When an unsupported (111) film with a thickness of 3.95 nm, made of cubic elemental rhodium (Fm-3m) (18 atomic layers, 300 K, current along [10-1], by projection on atomic spheres) is calculated with r2SCAN (remark: magnetic here, unlike the bulk, perhaps spuriously; functionals differ widely on its moments), the share of the ballistic conductance (layer 1 from the top) is 6.2 %, the share of the ballistic conductance (layer 2 from the top) is 5.9 %, the share of the ballistic conductance (layer 3 from the top) is 5.2 %, the share of the ballistic conductance (layer 4 from the top) is 5.4 %, the share of the ballistic conductance (layer 5 from the top) is 5.5 % and the share of the ballistic conductance (layer 6 from the top) is 5.5 %.
We ran r2SCAN on a free-standing 1.24 nm thick (010) film of TiSi2 (Fddd) (with a the shortest axis and c the longest, 18 atomic layers, both faces Si-terminated and cut 0.72 Å above the next Ti layer, with 4.9 Cl atoms/nm² adsorbed in an ordered layer on the top face, 300 K, current along [100], by projection on atomic spheres) and found that its share of the ballistic conductance (layer 18 from the top, Si) is 2.8 %.
We ran r2SCAN on an unsupported (100) film with a thickness of 1.28 nm, made of orthorhombic nickel monosilicide (Pnma) (20 atomic layers, both faces Si-terminated and cut 0.87 Å above the next Ni layer, with 5.4 N atoms/nm² adsorbed in an ordered layer on the top face, 300 K, current along [010], by projection on atomic spheres) (remark: partly reconstructed from the ideal cut; magnetic here, unlike the bulk, perhaps spuriously; functionals differ widely on its moments) and found that its share of the ballistic conductance (on the adsorbed N) is 3.7 %, its share of the ballistic conductance (layer 1 from the top, Si) is 0.7 %, its share of the ballistic conductance (layer 2 from the top, Ni) is 13.7 %, its share of the ballistic conductance (layer 3 from the top, Ni) is 11.6 %, its share of the ballistic conductance (layer 4 from the top, Si) is 1.8 % and its share of the ballistic conductance (layer 5 from the top, Si) is 1.9 %.
We ran r2SCAN on a free-standing 0.64 nm diameter [110] nanowire of Mo3Si (Pm-3n) (15 atoms per repeat, as Mo11Si4, 300 K, current along the wire, by projection on atomic spheres) (remark: magnetic here, unlike the bulk, perhaps spuriously; functionals differ widely on its moments; its moments gain little, and may vanish with more k-points; very sensitive to the Fermi level) and found that its share of the ballistic conductance (on the undercoordinated atoms) is 97.0 %.
When a free-standing 2.91 nm thick (110) film of OsSi (Pm-3m) (14 atomic layers, 300 K, current along [001], by projection on atomic spheres) is calculated with r2SCAN, the share of the ballistic conductance (layer 1 from the top, Os/Si) is 16.0 %, the share of the ballistic conductance (layer 2 from the top, Os/Si) is 7.1 %, the share of the ballistic conductance (layer 3 from the top, Os/Si) is 6.4 %, the share of the ballistic conductance (layer 4 from the top, Os/Si) is 5.1 %, the share of the ballistic conductance (layer 5 from the top, Os/Si) is 4.9 % and the share of the ballistic conductance (layer 6 from the top, Os/Si) is 5.2 %.
When an unsupported (001) film with a thickness of 3.12 nm, made of tetragonal tungsten silicide (I4/mmm) (24 atomic layers, both faces Si-terminated and cut 1.29 Å above the next W layer, 300 K, current along [010], by projection on atomic spheres) is calculated with r2SCAN, the share of the ballistic conductance (layer 1 from the top, Si) is 5.4 %, the share of the ballistic conductance (layer 2 from the top, W) is 16.5 %, the share of the ballistic conductance (layer 3 from the top, Si) is 0.5 %, the share of the ballistic conductance (layer 4 from the top, Si) is 1.2 %, the share of the ballistic conductance (layer 5 from the top, W) is 8.2 % and the share of the ballistic conductance (layer 6 from the top, Si) is 0.7 %.
We ran r2SCAN on a free-standing 1.13 nm thick (10-11) film of NbSi2 (P6222) (29 atomic layers, both faces Si-terminated and cut 0.67 Å above the next Si layer, 300 K, current along [1-210], by projection on atomic spheres) (remark: partly reconstructed from the ideal cut) and found that its share of the ballistic conductance (layer 25 from the top, Nb) is 9.9 %, its share of the ballistic conductance (layer 26 from the top, Si) is 0.7 %, its share of the ballistic conductance (layer 27 from the top, Si) is 1.1 %, its share of the ballistic conductance (layer 28 from the top, Si) is 2.3 % and its share of the ballistic conductance (layer 29 from the top, Si) is 1.1 %.
When an unsupported (112) film with a thickness of 1.83 nm, made of tetragonal diplatinum silicide (I4/mmm) (9 atomic layers, 300 K, current along [11-1], by projection on atomic spheres) is calculated with r2SCAN, the share of the ballistic conductance (layer 1 from the top, Pt/Si) is 12.7 %, the share of the ballistic conductance (layer 2 from the top, Pt/Si) is 10.1 %, the share of the ballistic conductance (layer 3 from the top, Pt/Si) is 10.5 %, the share of the ballistic conductance (layer 4 from the top, Pt/Si) is 10.9 % and the share of the ballistic conductance (layer 5 from the top, Pt/Si) is 11.7 %.